## half-Heusler CdLiP
WC results
lowest q = 0 optical phonon frequency ν_opt (minus sign if imaginary): 210.7 cm^-1